rev-vdW-DF2//r²SCAN+rVV10 run on bare Co(0001), bis(ethylcyclopentadienyl)ruthenium adsorbed on a full inhibitor layer of acetic acid (bound by AcOH → C2H3O2* + ½ H2; 6.8 per nm²), less one molecule per cell,, 1.47 nm² cell (remark: not checked against measurements) finished: molecular adsorption energy (negative if bound) = -0.60 eV
r²SCAN+rVV10 run on clean W(110) surface, MoF6 adsorbed on a full inhibitor layer of butanethiol (bound by BuSH → C4H9S* + ½ H2; 6.1 per nm²), cell footprint 1.48 nm² (remark: not checked against measurements; the adsorbed precursor is ionized, so this holds only at about one per cell) finished: molecular adsorption energy (negative if bound) = -1.67 eV
ωB97M-V//r²SCAN+rVV10 run on silicon (100)-(2×1) surface in which every dimer carries one OH group and one hydrogen atom (OH always on the same side of the row), methoxo(methyl)bis(methylcyclopentadienyl)hafnium adsorbed, cell footprint 1.18 nm² (remark: not checked against measurements) finished: molecular adsorption energy (negative if bound) = -1.13 eV
r²SCAN+rVV10 run on clean Ru(0001) surface, tris(acetylacetonato)iridium adsorbed on a full inhibitor layer of (dimethylamino)trimethylsilane (bound by SiMe3(NMe2) → SiC5H14N* + ½ H2; 1.9 per nm²), cell footprint 1.57 nm² (remark: not checked against measurements) finished: molecular adsorption energy (negative if bound) = -0.83 eV
r²SCAN+rVV10 run on clean (100)-oriented TiN surface, Mo(CO)6 adsorbed on a full inhibitor layer of benzenethiol (bound by PhSH → C6H5S* + ½ H2; 2.8 per nm²), cell footprint 1.78 nm² (remark: not checked against measurements; its electronic state is in doubt) finished: molecular adsorption energy (negative if bound) = -0.52 eV
rev-vdW-DF2//r²SCAN+rVV10 run on amorphous SiO2 surface with an OH density of 4.1 nm⁻², MoO2Cl2 adsorbed on a full inhibitor layer of benzoic acid (bound by PhCOOH + OH* → C7H5O2* + H2O; 3.4 per nm²), cell footprint 1.45 nm² (remark: not checked against measurements; one patch of a glass that a learned potential made; the slab has a lower form) finished: molecular adsorption energy (negative if bound) = -0.36 eV
r²SCAN+rVV10 run on clean C54-TiSi2(001), H2 adsorbed on a full inhibitor layer of trimethoxy(propyl)silane (bound by Si(nPr)(OMe)3 → SiC5H13O2* + CH3O*; 1.3 per nm²), cell footprint 1.57 nm² (remark: this method missed its lab check on layers' densities and losses; the slab has a lower form) finished: molecular adsorption energy (negative if bound) = -0.36 eV
optB88-vdW//r²SCAN+rVV10 run on hydroxylated monoclinic ZrO2(-111), with 4.5 bridging OH per nm², carrying the product of O-H* + Ru(cymene)(chd) → O-Ru(cymene)(chd·H)*, H2 adsorbed, cell footprint 1.33 nm² (remark: not checked against measurements) finished: molecular adsorption energy (negative if bound) = -0.12 eV
rev-vdW-DF2//r²SCAN+rVV10 run on amorphous InGaZnO4 with 6.9 OH per nm², MoF6 adsorbed, 1.16 nm² cell (remark: not checked against measurements; a lower, reacted state exists; includes a rearrangement of the surface; one patch of a glass that a learned potential made; the slab has a lower form) finished: molecular adsorption energy (negative if bound) = -1.79 eV
optB88-vdW//r²SCAN+rVV10 run on clean (100)-oriented TiC surface, tricarbonyl(trimethylenemethane)ruthenium adsorbed on a full inhibitor layer of butanethiol (bound by BuSH → C4H9S* + H*; 2.5 per nm²), less one molecule per cell,, cell footprint 1.21 nm² (remark: not checked against measurements) finished: molecular adsorption energy (negative if bound) = -1.50 eV
optB88-vdW//r²SCAN+rVV10 run on clean Cu(100) surface, MoCl5 adsorbed on a full inhibitor layer of aniline (bound by aniline → C6H6N* + ½ H2; 3.9 per nm²), cell footprint 1.01 nm² (remark: not checked against measurements; it binds more strongly between the inhibitors; the adsorbed precursor is ionized, so this holds only at about one per cell) finished: molecular adsorption energy (negative if bound) = -1.25 eV
rev-vdW-DF2//r²SCAN+rVV10 run on clean Mo(110) surface, (tert-butylimido)tris(dimethylamido)tantalum adsorbed on a full inhibitor layer of butanethiol (bound by BuSH → C4H9S* + ½ H2; 5.9 per nm²), cell footprint 1.54 nm² (remark: not checked against measurements) finished: molecular adsorption energy (negative if bound) = -0.55 eV
optB88-vdW//r²SCAN+rVV10 run on Cu2O(100) with 5.6 bridging OH per nm² (a model of copper's native oxide), bis(ethylcyclopentadienyl)ruthenium adsorbed on a full inhibitor layer of 3-hexyne (bound by hexyne + H* → C6H11*; 2.8 per nm²), 1.43 nm² cell (remark: not checked against measurements) finished: molecular adsorption energy (negative if bound) = -0.94 eV
optB88-vdW//r²SCAN+rVV10 run on amorphous HfO2 surface with an OH density of 6.7 nm⁻², HfCl4 adsorbed on a full inhibitor layer of pivalic acid (bound by tBuCOOH + OH* → C5H9O2* + H2O; 3.3 per nm²), cell footprint 1.19 nm² (remark: not checked against measurements; it binds more strongly between the inhibitors; one patch of a glass that a learned potential made) finished: molecular adsorption energy (negative if bound) = -0.59 eV
r²SCAN+rVV10 run on clean Ta(110) surface, MoF6 adsorbed, cell footprint 1.23 nm² (remark: the adsorbed molecule has a nearly broken bond) finished: molecular adsorption energy (negative if bound) = -4.28 eV
optB88-vdW//r²SCAN+rVV10 run on amorphous Si3N4 film surface with NH2 and NH site densities of 4.3 and 4.3 nm⁻², respectively, bis(ethylcyclopentadienyl)ruthenium adsorbed on a full inhibitor layer of (3-aminopropyl)triethoxysilane (bound by APTES → SiC9H22NO3* + H*; 1.7 per nm²), less one molecule per cell,, cell footprint 1.16 nm² (remark: not checked against measurements; one patch of a glass that a learned potential made; the slab has a lower form) finished: molecular adsorption energy (negative if bound) = -1.51 eV
r²SCAN+rVV10 run on pristine Si–Co–Si trilayer-terminated CoSi2(111), MoCl5 adsorbed on a full inhibitor layer of aniline (bound by aniline → C6H6N* + H*; 3.6 per nm²), cell footprint 1.10 nm² (remark: not checked against measurements; the adsorbed precursor is ionized, so this holds only at about one per cell) finished: molecular adsorption energy (negative if bound) = -1.17 eV
r²SCAN+rVV10 run on amorphous WO3 with 4.1 OH per nm² (a model of tungsten's native oxide), carrying the product of O-H* + MoCp2H2 → O-MoH2(C5H5)* + CpH, H2 adsorbed, 1.46 nm² cell (remark: not checked against measurements; one patch of a glass that a learned potential made) finished: molecular adsorption energy (negative if bound) = -0.11 eV
ωB97M-V//r²SCAN+rVV10 run on Si0.5Ge0.5(100) surface in which each Si–Ge dimer has OH on Si and H on Ge, with the OH alternating between the two sides of the row, HfCl4 adsorbed, cell footprint 1.22 nm² (remark: not checked against measurements; one random arrangement of the alloy) finished: molecular adsorption energy (negative if bound) = -1.35 eV
r²SCAN+rVV10 run on clean Ir(111) surface, MoCl5 adsorbed on a full inhibitor layer of (dimethylamino)trimethylsilane (bound by SiMe3(NMe2) → SiC5H14N* + ½ H2; 1.9 per nm²), less one molecule per cell,, cell footprint 1.59 nm² (remark: not checked against measurements) finished: molecular adsorption energy (negative if bound) = -4.37 eV